Relaxed structures from a DFT study of interstitial H near the interface of Al2O3 on In-terminated InAs(001)

They can include metastable forms and reference structures, such as a clean host or a free molecule. Learned potentials proposed many of the starting structures, and made any amorphous part.

A periodic cell (Al62As40H3In48O104, charge -1), relaxed in HSE06:
257
Lattice="12.2171 0 0 0 12.2171 0 -0.1269 -0.2775 28.9809" pbc="T T T"
O 8.156 8.065 -0.002
In 2.671 0.629 0.381
In 6.264 8.752 0.57
In 9.08 6.283 0.73
In 12.075 9.083 0.654
In 6.183 3.21 0.796
In 9.358 11.703 0.793
As 1.819 3.131 1.171
As 4.388 7.293 1.649
As 1.613 10.751 1.772
As 10.704 1.374 1.924
As 4.806 1.329 1.972
As 7.472 10.543 2.091
As 7.661 4.718 2.255
As 10.71 7.577 2.283
H 1.077 5.077 2.529
In 3.176 9.076 3.204
In 0.084 12.101 3.448
In 3.217 2.805 3.46
In 9.226 3.001 3.495
In 5.913 6.236 3.514
In 0.121 6.05 3.589
In 9.095 9.105 3.603
In 6.184 12.148 3.661
As 1.529 1.458 4.988
As 10.732 4.513 5.03
As 4.481 4.553 4.983
As 1.619 7.703 4.966
As 4.537 10.574 4.97
As 10.688 10.668 5.017
As 7.7 1.512 5.069
As 7.552 7.584 5.083
In -0.008 2.966 6.528
In 6.047 3.02 6.487
In 9.113 6 6.487
In 2.988 6.094 6.529
In -0.006 9.091 6.487
In 3.021 12.102 6.483
In 9.18 -0.057 6.576
In 6.053 9.121 6.567
As 4.553 1.426 7.992
As 1.488 4.51 8.041
As 7.586 4.504 8.028
As 10.656 7.529 7.987
As 1.495 10.614 8.029
As 10.683 1.472 8.081
As 4.58 7.541 8.072
As 7.599 10.642 8.07
In 3.01 2.937 9.506
In 9.115 9.031 9.514
In 3.054 9.109 9.519
In -0.036 12.112 9.543
In 6.058 -0.056 9.586
In 9.091 2.977 9.551
In 6.076 5.986 9.592
In 12.105 5.967 9.55
As 1.517 7.507 10.918
As 10.646 10.568 11.009
As 1.464 1.435 11.055
As 7.566 1.497 11.106
As 4.545 4.396 11.056
As 10.595 4.438 11.142
As 7.621 7.506 11.083
As 4.507 10.651 11.101
In 2.96 5.949 12.449
In 0.046 9.038 12.416
In 9.115 -0.107 12.497
In 6.04 9.033 12.534
In 2.961 -0.027 12.633
In 12.113 2.846 12.624
In 6 2.927 12.71
In 9.109 6.003 12.687
As 4.397 7.516 13.926
As 10.854 7.517 13.941
As 1.475 4.415 14.029
As 1.397 10.604 14.043
As 7.508 10.675 13.957
As 10.645 1.245 14.19
As 7.44 4.554 14.242
As 4.448 1.403 14.287
In 9.198 9.145 15.167
In 8.735 2.574 15.351
In 0.017 5.931 15.538
In 2.939 9.127 15.53
H 8.188 7.721 15.605
In 3.153 3.253 15.653
In 5.664 5.997 15.68
In 5.871 11.849 15.721
In 11.961 11.73 15.784
O 7.188 1.292 16
O 4.75 10.057 16.132
O 10.96 9.939 16.276
O 3.979 4.993 16.568
O 10.847 5.099 16.691
O 1.37 6.668 17.013
O 6.386 7.509 16.964
O 3.784 7.662 17.087
O 1.205 0.041 17.225
Al 5.159 8.729 17.223
O 8.277 9.777 17.293
O 2.334 2.561 17.44
O 8.935 2.647 17.384
O 1.749 9.57 17.47
O 9.723 7.702 17.55
Al 7.941 8.048 17.607
O 11.43 1.633 17.691
Al 9.765 5.919 17.694
Al 3.016 6.09 17.662
Al 7.233 1.306 17.759
O 8.131 5.297 17.813
Al 10.709 9.177 17.84
O 6.025 0 17.951
Al 0.885 1.611 18.017
Al 1.314 8.03 18.14
O 8.646 0.43 18.417
Al 1.871 11.092 18.354
Al 8.177 3.73 18.536
Al 8.631 10.928 18.546
Al 9.968 1.711 18.631
O 6.669 2.762 18.646
O 5.684 9.561 18.64
O 10.387 10.624 18.813
O 11.978 8.446 18.897
O 3.438 11.436 18.874
O 2.572 4.815 19.012
Al 5.1 11.183 19.019
Al 2.812 3.075 19.084
O 2.49 7.286 19.235
O 5.488 5.115 19.379
O 10.009 5.918 19.432
O 7.596 7.658 19.351
O 1.461 2.094 19.701
O 9.153 2.955 19.805
O 0.778 11.49 19.815
Al 6.379 6.447 19.91
Al 5.744 3.515 19.965
O 7.97 10.235 19.979
O 4.186 2.62 20.123
Al 11.197 11.478 20.123
O 10.647 0.917 20.229
Al 6.541 9.116 20.233
O 11.516 3.468 20.253
O 0.262 6.222 20.287
O 5.278 7.756 20.378
Al 11.146 5.101 20.461
Al 1.913 5.619 20.471
Al 3.562 7.849 20.516
Al 11.583 7.811 20.548
Al 9.02 6.695 20.736
O 5.524 10.698 20.814
O 9.851 8.237 20.874
O 2.948 9.368 21.103
Al 10.089 2.344 21.236
Al 0.592 2.783 21.216
O 7.489 6.025 21.232
Al 1.582 -0.097 21.33
O 6.763 3.549 21.397
Al 8.883 9.752 21.43
O 3.331 0.045 21.511
O 5.99 1.025 21.508
O 3.054 6.486 21.511
O 10.532 10.58 21.51
Al 4.278 1.571 21.639
O 1.617 4.218 21.655
O 10.267 5.788 21.812
Al 4.039 10.6 21.922
O 0.206 8.321 21.95
O 7.348 8.767 21.951
O 0.983 1.305 22.145
O 8.823 1.691 22.338
O 0.804 10.898 22.345
Al 6.512 11.701 22.263
O 8.203 11.138 22.422
Al 7.089 2.162 22.455
Al 1.686 9.316 22.456
O 11.278 2.762 22.555
Al 7.111 5.011 22.67
O 5.275 5.126 22.88
O 4.158 2.532 23.044
Al 4.032 6.352 22.958
Al 11.424 10.742 23.034
O 4.816 7.861 23.19
O 5.235 11.048 23.245
O 8.741 4.519 23.332
Al 8.969 0.209 23.419
Al 1.507 4.646 23.439
Al 6.528 8.06 23.38
O 2.942 10.271 23.364
O 10.825 0.154 23.514
O 0.11 5.682 23.508
Al -0.076 1.565 23.584
Al 10.416 5.276 23.557
O 7.08 0.693 23.702
Al -0.032 7.537 23.714
O 1.73 8.124 23.736
O 6.744 3.253 23.905
Al 4.976 3.731 23.957
O 7.213 6.526 23.954
O 2.955 5.515 24.123
O 1.094 3.141 24.239
O 11.476 9.4 24.174
O 10.485 6.932 24.333
Al 3.942 11.134 24.444
Al 8.376 3.679 24.87
O 6.561 9 24.958
O 8.748 11.495 25.035
O 3.445 0.386 25.084
O 0.525 0.932 25.212
O 10.138 4.223 25.223
Al 2.154 8.735 25.325
Al 6.842 1.037 25.393
O 4.718 4.375 25.616
Al 7.423 10.378 25.559
O 8.345 2.011 25.708
Al 7.199 6.319 25.731
Al 1.32 2.433 25.804
Al 3.758 5.914 25.833
O 0.637 7.778 25.826
O 4.164 10.066 25.806
O 3.431 7.708 25.904
Al 11.819 9.353 25.932
O 1.292 10.197 25.972
O 5.555 2.002 26.089
O 7.375 4.574 26.093
Al 10.281 6.858 26.056
Al 5.066 8.463 26.11
O 6.335 11.669 26.151
O 5.585 6.764 26.293
Al 3.988 1.258 26.421
O 11.224 11.021 26.431
Al 0.603 11.802 26.361
O 8.595 7.075 26.5
Al 9.548 11.333 26.639
O 2.802 2.473 26.721
Al 11.015 4.075 26.728
Al 5.981 3.634 26.825
O 11.485 5.772 26.893
O 10.638 8.397 26.858
O 0.285 3.194 26.982
O 2.353 5.564 26.974
O 8.403 9.991 26.955
Al 4.985 10.934 27.123
Al 0.857 6.616 27.183
Al 8.702 2.028 27.482
O 5.522 9.361 27.708
O 4.087 0.058 27.777
O 9.118 0.329 27.83
O 10.15 2.935 27.801
Al 9.093 8.606 27.795
O 0.882 0.377 27.894
O 7.189 2.649 28.047
In 2.896 3.995 28.231
O 4.975 3.964 28.277
H 9.511 5.22 28.3
O 0.889 7.523 28.616
In 11.883 1.971 28.729
O 10.123 9.75 28.93

A periodic cell (Al62As40H3In48O104, charge -1), relaxed in HSE06:
257
Lattice="12.2171 0 0 0 12.2171 0 -0.1269 -0.2775 28.9809" pbc="T T T"
In 2.662 0.723 0.317
In 6.293 8.682 0.487
In 12.028 9.141 0.589
In 6.248 3.002 0.722
In 9.055 6.22 0.683
In 9.259 11.776 0.655
As 1.831 3.292 1.029
As 4.377 7.252 1.615
As 1.576 10.779 1.715
As 10.71 1.331 1.911
As 4.684 1.343 1.999
As 7.443 10.515 2.016
As 7.619 4.641 2.186
As 10.704 7.544 2.197
H 1.097 5.118 2.545
In 3.006 9.058 3.16
In 3.023 2.83 3.368
In 9.209 2.965 3.42
In 0.042 12.055 3.435
In 5.886 6.068 3.486
In 9.067 9.064 3.503
In 0.051 6.03 3.576
In 6.11 12.098 3.575
As 4.487 10.506 4.901
As 1.468 1.426 4.975
As 7.65 1.468 4.986
As 4.382 4.484 4.951
As 10.68 4.478 5.004
As 7.493 7.552 4.988
As 1.554 7.671 4.964
As 10.629 10.618 4.976
In 6.009 2.972 6.418
In 9.055 5.986 6.426
In 2.996 12.072 6.423
In 12.163 2.939 6.504
In 2.963 6.075 6.503
In 6.019 9.082 6.504
In 12.157 9.084 6.473
In 9.128 12.138 6.511
As 4.523 1.395 7.954
As 10.631 1.441 8.043
As 1.454 4.488 8.01
As 7.538 4.478 7.974
As 4.553 7.526 8.042
As 10.604 7.502 7.956
As 1.462 10.607 7.996
As 7.562 10.611 8.017
In 6.043 -0.075 9.54
In 2.992 2.925 9.468
In 9.057 2.966 9.502
In 12.073 5.948 9.51
In 9.082 9.024 9.482
In 3.029 9.106 9.476
In 12.15 12.106 9.51
In 6.054 5.971 9.554
As 1.493 7.497 10.871
As 1.439 1.43 11.027
As 4.526 4.388 11.033
As 10.618 10.563 10.988
As 7.556 1.476 11.072
As 10.568 4.418 11.108
As 7.591 7.5 11.059
As 4.493 10.639 11.065
In 2.948 5.964 12.413
In 0.027 9.023 12.372
In 9.105 -0.106 12.494
In 6.022 9.038 12.519
In 2.97 -0.015 12.585
In 12.094 2.842 12.602
In 9.104 6.006 12.643
In 6.013 2.927 12.668
As 4.382 7.521 13.919
As 10.84 7.519 13.919
As 1.441 4.449 13.993
As 1.42 10.582 13.983
As 7.496 10.674 13.958
As 10.651 1.238 14.202
As 4.462 1.409 14.244
As 7.466 4.543 14.215
In 9.206 9.158 15.161
In 8.762 2.59 15.386
In 3.176 3.299 15.545
In 0.004 5.958 15.54
In 2.942 9.151 15.527
In 5.719 6.015 15.628
H 8.239 7.715 15.638
In 12.006 11.67 15.72
In 5.882 11.887 15.724
O 7.197 1.331 16.016
O 4.74 10.088 16.128
O 10.988 9.914 16.266
O 4.007 5.024 16.508
O 10.887 5.129 16.75
O 6.389 7.545 16.917
O 1.39 6.713 16.992
O 3.773 7.706 17.144
O 1.173 0.067 17.221
Al 5.167 8.759 17.216
O 2.378 2.61 17.346
O 8.317 9.798 17.275
O 8.929 2.655 17.427
O 1.743 9.622 17.478
Al 3.031 6.106 17.587
O 9.735 7.714 17.596
Al 7.95 8.066 17.592
Al 9.786 5.939 17.745
Al 7.257 1.347 17.781
O 11.453 1.774 17.788
O 8.149 5.315 17.818
Al 10.723 9.188 17.846
O 6.007 0.066 17.938
Al 0.919 1.675 17.932
Al 1.332 8.071 18.134
O 8.655 0.448 18.444
Al 1.852 11.14 18.378
Al 8.667 10.944 18.538
Al 8.204 3.764 18.577
O 5.714 9.621 18.604
Al 9.979 1.743 18.709
O 6.713 2.777 18.735
O 10.425 10.654 18.803
O 2.609 4.871 18.948
O 11.99 8.449 18.899
O 3.422 11.47 18.905
Al 2.92 3.132 18.97
Al 5.096 11.226 18.993
O 2.424 7.348 19.313
O 7.562 7.696 19.316
O 5.526 5.119 19.43
O 10.01 5.876 19.486
O 1.581 2.124 19.589
O 9.19 3.02 19.861
Al 6.376 6.498 19.903
O 0.779 11.519 19.866
Al 5.785 3.533 20.049
O 8.029 10.212 19.958
O 4.218 2.636 20.087
Al 6.562 9.153 20.2
Al 11.188 11.503 20.15
O 10.607 0.925 20.297
O 0.223 6.173 20.318
O 5.262 7.815 20.333
O 11.532 3.389 20.442
Al 1.933 5.694 20.414
Al 11.127 5.033 20.533
Al 11.632 7.815 20.552
Al 3.559 7.899 20.556
Al 9.063 6.611 20.84
O 5.537 10.779 20.759
Al 0.804 2.788 21.029
O 9.891 8.154 20.953
O 2.977 9.416 21.22
O 7.461 6.073 21.252
Al 1.541 -0.075 21.397
Al 10.078 2.375 21.357
Al 8.92 9.727 21.43
O 3.091 6.491 21.498
O 10.602 10.524 21.512
O 3.293 0.081 21.613
O 5.916 1.079 21.649
Al 4.221 1.644 21.648
O 6.687 3.581 21.567
O 1.697 4.221 21.552
O 10.119 5.528 21.869
O 0.316 8.271 21.932
O 7.35 8.799 21.934
Al 4.082 10.644 21.927
O 0.821 1.377 22.069
Al 6.593 11.734 22.242
O 8.756 1.66 22.343
O 8.269 11.156 22.344
O 0.849 10.922 22.446
Al 1.663 9.324 22.495
Al 7.065 2.172 22.592
Al 7.075 5.147 22.722
O 3.833 2.714 22.93
O 10.986 2.94 22.882
O 5.274 5.169 22.994
Al 4.022 6.405 22.97
O 4.824 7.914 23.118
Al 11.424 10.747 23.08
O 5.367 10.908 23.162
Al 1.495 4.568 23.336
O 0.131 5.612 23.394
Al 6.525 8.157 23.389
Al 8.967 0.183 23.452
O 10.835 0.188 23.485
O 8.463 4.346 23.496
Al 12.065 1.67 23.607
Al 10.438 4.986 23.582
O 3.028 10.376 23.584
O 7.142 0.569 23.77
Al 0.028 7.429 23.788
O 1.814 8.198 23.805
Al 4.79 3.74 23.923
O 2.847 5.539 24.044
O 7.216 6.623 23.983
O 11.517 9.333 24.123
O 6.349 2.859 24.156
O 1.055 3.117 24.213
O 10.478 6.736 24.278
Al 4.28 11.279 24.449
O 4.489 0.672 24.997
Al 2.671 9.149 25.048
O 6.554 9.086 24.97
O 8.902 11.337 24.967
O 0.65 0.862 25.142
Al 8.347 3.622 25.095
Al 6.485 1.271 25.303
O 10.076 4.153 25.295
O 4.54 4.542 25.563
Al 7.465 10.467 25.566
Al 3.404 5.938 25.731
O 0.408 7.518 25.667
O 3.595 7.735 25.745
Al 1.298 2.422 25.807
Al 7.322 6.401 25.778
O 4.19 10.15 25.801
O 8.181 1.993 25.853
Al 11.984 9.25 25.86
O 1.426 10.123 25.944
Al 10.448 6.882 26.008
O 7.288 4.619 26.146
Al 5.208 8.448 26.198
O 6.41 11.727 26.225
O 11.371 10.907 26.313
Al 0.677 11.745 26.327
O 8.758 7.07 26.504
Al 4.102 1.397 26.557
O 5.646 2.232 26.634
O 2.781 2.411 26.61
O 5.873 6.894 26.582
Al 9.704 11.148 26.558
Al 5.721 4.006 26.759
Al 10.917 4.027 26.819
O 0.147 3.067 26.929
O 10.713 8.439 26.851
O 8.417 9.952 26.945
O 11.431 5.703 27.018
O 2.307 5.662 27.083
Al 0.764 6.622 27.174
Al 5.059 11.002 27.151
Al 8.71 1.77 27.567
O 4.016 0.046 27.726
O 9.521 0.202 27.712
O 5.493 9.419 27.747
Al 9.132 8.558 27.753
O 0.885 0.316 27.879
O 10.036 2.893 27.859
H 9.332 5.091 28.249
O 5.152 4.205 28.405
O 0.891 7.644 28.521
In 11.825 1.893 28.67
O 7.54 1.627 28.799
In 3.212 4.898 28.927
O 10.085 9.75 28.917
O 8.054 7.75 28.952

A periodic cell (Al62As40H3In48O104, charge +1), relaxed in HSE06:
257
Lattice="12.2171 0 0 0 12.2171 0 -0.1269 -0.2775 28.9809" pbc="T T T"
In 2.701 0.112 0.358
In 6.227 8.738 0.532
In 11.973 9.019 0.496
In 8.89 6.16 0.615
In 6.168 3.102 0.748
In 9.293 11.723 0.691
As 1.577 3.819 1.287
H 0.765 5.101 1.325
As 4.346 7.26 1.591
As 1.442 10.578 1.839
As 10.706 1.322 1.909
As 4.395 1.516 1.893
As 7.361 10.619 1.986
As 10.578 7.502 2.119
As 7.521 4.685 2.253
In 3.13 8.99 3.168
In 9.124 2.939 3.361
In 2.973 3.009 3.508
In 5.836 6.243 3.506
In 8.989 9.123 3.477
In 0.004 12.088 3.484
In 5.904 12.182 3.481
In 11.902 6.269 3.909
As 7.546 1.46 4.911
As 4.431 10.549 4.915
As 1.448 1.463 4.985
As 10.587 4.375 5.046
As 4.436 4.575 5.006
As 1.588 7.639 4.961
As 7.505 7.602 5.021
As 10.605 10.606 4.964
In 6.007 2.983 6.445
In 9.01 6.007 6.484
In 6.008 9.136 6.517
In 12.143 9.087 6.49
In 2.977 12.112 6.461
In 9.055 12.135 6.467
In 12.154 2.919 6.576
In 2.94 6.047 6.59
As 4.512 1.421 7.97
As 10.564 1.423 8.023
As 7.517 4.482 8.002
As 10.598 7.508 7.966
As 4.538 7.562 8.038
As 1.444 10.619 7.99
As 7.542 10.639 8.034
As 1.419 4.484 8.06
In 2.98 2.927 9.513
In 9.049 2.974 9.532
In 9.069 9.042 9.496
In 3.018 9.128 9.498
In 12.106 12.106 9.512
In 6.028 -0.049 9.57
In 6.027 5.998 9.573
In 12.048 5.965 9.559
As 1.484 7.514 10.878
As 1.413 1.421 11.024
As 4.517 4.403 11.047
As 10.603 10.568 11.002
As 7.545 1.494 11.089
As 10.554 4.425 11.129
As 7.586 7.51 11.059
As 4.481 10.659 11.073
In 2.931 5.975 12.427
In 0.021 9.035 12.392
In 9.099 -0.087 12.511
In 6.023 9.056 12.521
In 2.96 0 12.604
In 12.09 2.845 12.62
In 6.009 2.946 12.696
In 9.09 6.019 12.67
As 4.372 7.546 13.899
As 10.837 7.526 13.928
As 1.44 4.448 14.002
As 1.414 10.598 13.992
As 7.495 10.687 13.959
As 10.645 1.252 14.215
As 7.457 4.561 14.238
As 4.468 1.414 14.255
In 9.216 9.185 15.167
In 8.767 2.613 15.411
In 2.949 9.169 15.527
In 3.179 3.3 15.559
In -0.002 5.954 15.55
In 5.683 6.042 15.619
H 8.242 7.745 15.642
In 12.011 11.693 15.736
In 5.901 11.894 15.748
O 7.208 1.342 16.042
O 4.752 10.102 16.128
O 10.997 9.931 16.269
O 4.006 5.026 16.514
O 10.85 5.143 16.738
O 6.393 7.551 16.909
O 1.39 6.701 16.993
O 3.782 7.705 17.1
O 1.188 0.065 17.231
Al 5.169 8.765 17.209
O 8.293 9.835 17.264
O 2.407 2.591 17.362
O 8.962 2.674 17.447
O 1.764 9.621 17.485
Al 3.035 6.11 17.603
O 9.739 7.742 17.592
Al 7.954 8.099 17.57
Al 7.284 1.344 17.806
O 11.49 1.794 17.804
Al 9.799 5.97 17.773
Al 10.752 9.194 17.847
O 8.169 5.341 17.934
O 6.048 0.049 17.969
Al 0.951 1.668 17.961
Al 1.351 8.064 18.126
Al 1.874 11.139 18.384
O 8.695 0.462 18.46
Al 8.675 10.955 18.542
Al 8.242 3.762 18.615
O 5.679 9.604 18.626
Al 10.017 1.754 18.721
O 6.76 2.769 18.767
O 10.434 10.648 18.808
O 12.012 8.436 18.895
O 3.441 11.49 18.913
Al 2.963 3.111 18.975
O 2.636 4.844 18.961
Al 5.11 11.222 19.014
O 2.48 7.32 19.264
O 7.566 7.733 19.288
O 5.539 5.108 19.45
O 10.121 5.943 19.501
O 1.627 2.112 19.626
O 9.265 3.05 19.885
Al 6.436 6.482 19.858
O 0.793 11.526 19.864
O 8.027 10.235 19.966
O 4.264 2.61 20.082
Al 5.817 3.526 20.06
Al 11.203 11.505 20.146
Al 6.581 9.133 20.19
O 10.651 0.935 20.309
O 0.296 6.162 20.34
Al 1.99 5.662 20.432
O 5.308 7.779 20.363
O 11.604 3.38 20.513
Al 11.196 5.025 20.533
Al 11.637 7.783 20.533
Al 3.6 7.888 20.508
O 5.547 10.747 20.798
Al 9.132 6.597 20.867
O 9.902 8.163 20.96
Al 0.89 2.792 21.081
O 7.528 6.044 21.207
O 2.989 9.385 21.188
Al 1.549 -0.07 21.397
Al 10.151 2.383 21.377
Al 8.931 9.722 21.423
O 3.143 6.497 21.479
O 10.589 10.554 21.514
O 3.303 0.057 21.605
O 5.98 1.053 21.617
Al 4.273 1.59 21.615
O 6.753 3.56 21.568
O 1.772 4.224 21.614
O 10.194 5.518 21.876
O 0.27 8.279 21.931
O 7.365 8.788 21.923
Al 4.074 10.618 21.931
O 0.863 1.383 22.128
Al 6.583 11.696 22.244
O 8.821 1.65 22.349
O 0.854 10.909 22.423
O 8.263 11.119 22.389
Al 1.659 9.295 22.457
Al 7.12 2.138 22.57
Al 7.152 5.113 22.677
O 3.938 2.643 22.915
Al 4.102 6.377 22.924
O 11.033 2.959 22.955
O 5.352 5.139 22.983
Al 11.438 10.748 23.063
O 4.856 7.893 23.196
O 5.29 11.029 23.21
Al 9.014 0.168 23.43
Al 1.587 4.608 23.402
Al 6.569 8.125 23.362
O 10.879 0.19 23.514
O 8.546 4.349 23.499
O 0.178 5.598 23.461
O 2.985 10.286 23.54
Al 10.508 4.954 23.587
Al 12.102 1.678 23.659
O 7.182 0.575 23.767
Al 0.018 7.426 23.795
O 1.753 8.177 23.784
Al 4.867 3.694 23.885
O 7.286 6.597 23.916
O 2.969 5.577 24.047
O 6.454 2.845 24.167
O 11.461 9.383 24.156
O 1.186 3.137 24.291
O 10.484 6.717 24.287
Al 4.1 11.298 24.44
O 6.588 9.05 24.947
Al 2.577 9.128 25.033
O 8.912 11.376 24.989
O 3.772 0.586 25.107
Al 8.415 3.633 25.089
O 0.608 0.935 25.276
Al 6.708 1.279 25.331
O 10.135 4.138 25.341
O 4.53 4.37 25.538
Al 7.464 10.464 25.507
Al 3.67 6.004 25.72
Al 7.258 6.353 25.687
O 0.377 7.579 25.67
O 3.465 7.796 25.807
O 4.186 10.121 25.751
O 8.281 2.02 25.904
Al 1.379 2.448 25.877
Al 11.925 9.278 25.877
O 1.389 10.16 25.948
Al 10.398 6.871 26.012
O 7.289 4.587 26.135
Al 5.131 8.451 26.063
O 6.345 11.739 26.092
O 5.606 6.738 26.215
Al 0.676 11.764 26.389
O 5.619 2.074 26.522
O 8.662 7.057 26.476
O 11.359 10.932 26.462
Al 4.053 1.289 26.63
Al 9.669 11.179 26.588
Al 5.753 3.85 26.678
Al 11.005 4.039 26.848
O 2.81 2.459 26.924
O 2.343 5.608 26.904
O 10.635 8.434 26.854
O 8.369 9.981 26.942
O 11.448 5.732 27.026
O 0.307 3.173 27.05
Al 0.827 6.623 27.088
Al 5.084 10.922 27.076
Al 8.775 1.833 27.639
Al 9.037 8.547 27.724
O 5.532 9.331 27.653
O 4.09 -0.077 27.818
O 9.421 0.196 27.777
O 10.179 2.865 27.898
O 1.011 0.337 27.969
H 9.278 5.053 28.202
O 5.049 4.073 28.279
In 2.95 4.156 28.262
O 0.932 7.619 28.466
O 7.501 1.887 28.751
In 11.949 1.941 28.778
O 7.952 7.724 28.918
O 10.02 9.674 28.954
